Simulation summary

Crystal; Space group; System; Theory; Density of states within about 0.4 eV of the Fermi level [states/eV per atom]
epsilon-TiO; -; substitutional Sr impurity at the Ti site (6-fold site), 1 out of 18; r2SCAN+D3(BJ); 0.195
Hf3Zr2Ge3; P63/mcm, no. 193; substitutional Sc impurity at the Zr site, 1 out of 8; DFT (r2SCAN); 0.473